First-principles data

HSE06 + SOC run on Cu2HgSnTe3Se (space group Cm), electrons finished: thermoelectric power at room temperature and a carrier density of 1e+18 cm⁻³ = -266 uV/K, thermoelectric power at room temperature and a carrier density of 1e+19 cm⁻³ = -114 uV/K, thermoelectric power at room temperature and a carrier density of 1e+20 cm⁻³ = -39 uV/K
r2SCAN+U run on CoPtRuO6 (space group #163) finished: average phonon frequency = 373 cm^-1, T_D derived from the average phonon frequency = 715 K, widest phononic band gap = 78 cm^-1, ZPE = 69.3 meV atom⁻¹, specific isochoric heat capacity c_v at T = 298 K = 0.373 kJ/(kg K)